Computed values

formula & symmetry & system & observed & theory & result \\
\hline
Ba$_{2}$SrAl$_{2}$As$_{2}$P$_{2}$ & C2/c & - & - & r²SCAN & density 4.18 g/cm^3; cohesive energy E$_{c}$ 4.05 eV atom⁻¹ \\
AgNb2O6 & I222 & - & - & r²SCAN & density 5.64 g/cm^3; energy above the convex hull of competing phases 43 meV/atom; cohesive energy E$_{c}$ 5.89 eV atom⁻¹ \\
Mg$_{4}$NbRh$_{4}$Ga & R$\bar{3}$m & - & - & r²SCAN & density 7.21 g/cm^3; energy above the convex hull of competing phases 107 meV/atom; cohesive energy E$_{c}$ 4.26 eV atom⁻¹; DOS at E$_{F}$ 0.64 per eV per atom \\
CaIr2 & P63/mmc & - & - & r²SCAN & density 13.28 g/cm^3; cohesive energy E$_{c}$ 5.99 eV atom⁻¹; DOS at E$_{F}$ 0.696 per eV per atom \\
HfTi$_{2}$PbC$_{2}$ & P6$_{3}$/mmc & - & - & r²SCAN & density 9.62 g/cm^3; energy above the convex hull of competing phases -9 meV/atom; cohesive energy E$_{c}$ 6.47 eV atom⁻¹; DOS at E$_{F}$ 0.34 per eV per atom \\
K$_{2}$YNi$_{4}$Ge$_{4}$ & I4/mmm & - & - & r2SCAN+rVV10 & density 4.82 g/cm^3; cohesive energy E$_{c}$ 4.21 eV atom⁻¹; DOS at E$_{F}$ 0.787 per eV per atom \\
MnV$_{2}$(PO$_{4}$)$_{2}$ & P2$_{1}$/c & - & - & r2SCAN+U & density 3.76 g/cm^3; energy above the convex hull of competing phases 32 meV/atom \\
Al2Te5 & C2/c & - & - & rev-vdW-DF2 & density 4.86 g/cm^3 \\
monoclinic TiO & C2/m & NSP calculation & TiO (α, monoclinic, C2/m): density = 4.93 g/cm³ (theoretical density) & r2SCAN+U & density 4.91 g/cm^3; DOS at E$_{F}$ 0.193 per eV per atom \\
MgHf$_{2}$O$_{5}$ & Cmcm & - & - & r²SCAN & density 7.25 g/cm^3; energy above the convex hull of competing phases 47 meV/atom; cohesive energy E$_{c}$ 7.16 eV atom⁻¹ \\
ScAu$_{2}$Al & P6$_{3}$/mmc & - & - & r²SCAN & density 10.57 g/cm^3; energy above the convex hull of competing phases 9 meV/atom; cohesive energy E$_{c}$ 4.37 eV atom⁻¹; DOS at E$_{F}$ 0.50 per eV per atom \\
Sr3Ca3CuNi4O15 & C2 & - & - & r²SCAN & density 4.98 g/cm^3; energy above the convex hull of competing phases 31 meV/atom; cohesive energy E$_{c}$ 4.98 eV atom⁻¹ \\
SrLa2BeN3 & P4/mmm & - & - & GGA-PBEsol & density 5.90 g/cm^3; energy above the convex hull of competing phases 98 meV/atom; DOS at E$_{F}$ 0.30 per eV per atom \\
Pb$_{3}$Ta$_{4}$O$_{13}$ & R3m & - & - & r²SCAN & density 8.71 g/cm^3; energy above the convex hull of competing phases 12 meV/atom; cohesive energy E$_{c}$ 6.50 eV atom⁻¹ \\
B$_{8}$SbAs$_{5}$P$_{2}$ & Pm & - & - & r²SCAN & density 4.91 g/cm^3; energy above the convex hull of competing phases 110 meV/atom; cohesive energy E$_{c}$ 4.68 eV atom⁻¹ \\
La3GeC & Pm-3m & - & - & r2SCAN+rVV10 & density 6.20 g/cm^3; energy above the convex hull of competing phases 115 meV/atom; cohesive energy E$_{c}$ 5.38 eV atom⁻¹; DOS at E$_{F}$ 0.47 per eV per atom \\
brownmillerite Ca$_{2}$MnGaO$_{5}$ & Ima2 & - & - & r²SCAN & density 4.31 g/cm^3; energy above the convex hull of competing phases -8 meV/atom; cohesive energy E$_{c}$ 5.37 eV atom⁻¹; DOS at E$_{F}$ 0.07 per eV per atom \\
Sr$_{5}$Cu$_{12}$HgSi$_{6}$Se$_{24}$ & C2 & - & - & r2SCANh & density 5.05 g/cm^3; energy above the convex hull of competing phases 50 meV/atom \\
NiCr$_{3}$Ru$_{4}$(BO$_{3}$)$_{8}$ & P1 & - & - & r²SCAN & density 5.08 g/cm^3; energy above the convex hull of competing phases 37 meV/atom; cohesive energy E$_{c}$ 6.01 eV atom⁻¹; DOS at E$_{F}$ 0.14 per eV per atom \\
La23Se32 & P1 & - & - & r²SCAN & density 6.28 g/cm^3; energy above the convex hull of competing phases 14 meV/atom; cohesive energy E$_{c}$ 5.43 eV atom⁻¹; DOS at E$_{F}$ 0.70 per eV per atom \\
Ta8Nb8PbSe7 & P4mm & - & - & r2SCAN+rVV10 & density 10.69 g/cm^3; energy above the convex hull of competing phases 13 meV/atom; cohesive energy E$_{c}$ 6.49 eV atom⁻¹; DOS at E$_{F}$ 0.38 per eV per atom \\
MgPt$_{3}$ & Pm$\bar{3}$m & - & - & r2SCAN+rVV10 & density 16.89 g/cm^3; energy above the convex hull of competing phases -45 meV/atom; cohesive energy E$_{c}$ 5.65 eV atom⁻¹; DOS at E$_{F}$ 0.91 per eV per atom \\
Pb2SnO6 & P42/mnm & - & - & r²SCAN & density 8.67 g/cm^3; energy above the convex hull of competing phases 9 meV/atom; cohesive energy E$_{c}$ 4.14 eV atom⁻¹ \\
BaLa$_{2}$NiO$_{5}$ & Immm & - & - & r2SCAN+U & density 6.61 g/cm^3; energy above the convex hull of competing phases -4 meV/atom \\
KTi2W5Bi & P4/nmm & - & - & r2SCAN+rVV10 & density 11.33 g/cm^3; energy above the convex hull of competing phases 85 meV/atom; cohesive energy E$_{c}$ 6.25 eV atom⁻¹; DOS at E$_{F}$ 0.58 per eV per atom \\
Cs$_{3}$WAsSe$_{3}$ & Pnma & - & - & r²SCAN & density 4.67 g/cm^3; energy above the convex hull of competing phases -23 meV/atom; cohesive energy E$_{c}$ 3.55 eV atom⁻¹ \\
ordered CoRuGa$_{0.5}$Al$_{1.5}$ & P4/nmm & - & - & r²SCAN & density 7.89 g/cm^3; energy above the convex hull of competing phases 15 meV/atom; cohesive energy E$_{c}$ 5.01 eV atom⁻¹; DOS at E$_{F}$ 0.30 per eV per atom \\
MgB2C2 & Pbcn & - & - & GGA-PBEsol & density 2.46 g/cm^3; energy above the convex hull of competing phases 21 meV/atom \\
Ag$_{3}$SF & P1 & - & - & r2SCAN+rVV10 & density 7.54 g/cm^3; cohesive energy E$_{c}$ 3.26 eV atom⁻¹ \\
RbYGeO$_{4}$ & Pnma & NSP calculation & - & r2SCAN+rVV10 & density 4.68 g/cm^3; cohesive energy E$_{c}$ 5.57 eV atom⁻¹ \\
BiSeS & Cmc2$_{1}$ & - & - & vdW-DF-cx & density 6.84 g/cm^3 \\
ScNbFeAl$_{3}$ & R$\bar{3}$m & - & - & r²SCAN & density 4.74 g/cm^3; energy above the convex hull of competing phases 20 meV/atom; cohesive energy E$_{c}$ 4.73 eV atom⁻¹; DOS at E$_{F}$ 0.56 per eV per atom \\